RPBE predicts that interstitial C at the Σ9 (221)[1-10] symmetric tilt grain boundary in CsCl-type RuAl (one solute atom per 0.80 nm²) (remark: not checked against measurements) has an energy of the solute at its most stable segregation site minus that at an interstitial site in bulk RuAl of -0.87 eV.